r2SCAN molecular dynamics predicts that a recoiling N atom in Si2N2O (sinoite structure, axes c < b < a, bonded to 3 Si, 200-atom cell at 0 K, kicked along [-0.82 0.89 1], 38° from pointing at a bonded neighbour, on a line that passes 1.0 Å from the O atom 2.5 Å ahead) has a highest kinetic energy reached by any atom except the primary knock-on atom after a recoil of 11.9 eV of 1.8 eV, a highest kinetic energy reached by any atom except the primary knock-on atom after a recoil of 14.3 eV of 2.1 eV, a highest kinetic energy reached by any atom except the primary knock-on atom after a recoil of 17.2 eV of 3.4 eV, a highest kinetic energy reached by any atom except the primary knock-on atom after a recoil of 18.8 eV of 2.9 eV and a highest kinetic energy reached by any atom except the primary knock-on atom after a recoil of 20.6 eV of 2.8 eV.
r2SCAN molecular dynamics gives a recoiling Hf atom in hafnium(IV) oxide (HfO2) (baddeleyite, monoclinic angle β = 99°, a < b < c, 7 O nearest neighbours, 192-atom box at 0 K, PKA kicked along [0.39 -0.19 -1], 57° off the direction to a bonded neighbour, path passing 1.2 Å from the O atom 3.5 Å in front) a highest kinetic energy reached by any atom except the primary knock-on atom after a recoil of 35.7 eV of 4.5 eV, a highest kinetic energy reached by any atom except the primary knock-on atom after a recoil of 39.1 eV of 4.9 eV, a highest kinetic energy reached by any atom except the primary knock-on atom after a recoil of 46.9 eV of 5.7 eV and a highest kinetic energy reached by any atom except the primary knock-on atom after a recoil of 51.4 eV of 6.5 eV.
r2SCAN molecular dynamics predicts that a recoiling Te atom in diantimony tritelluride (Sb2Te3) (tetradymite, 6 × Sb coordination, 140-atom box at 0 K, r2SCAN+rVV10 equilibrium lattice, recoil about 3° off [10-10] and 36° off a bond, impact parameter 1.9 Å to the Sb atom 2.6 Å downstream) has a highest kinetic energy reached by any atom except the primary knock-on atom after a recoil of 6.91 eV of 1.3 eV, a highest kinetic energy reached by any atom except the primary knock-on atom after a recoil of 9.95 eV of 1.9 eV, a highest kinetic energy reached by any atom except the primary knock-on atom after a recoil of 10.9 eV of 2.1 eV and a highest kinetic energy reached by any atom except the primary knock-on atom after a recoil of 11.9 eV of 2.3 eV.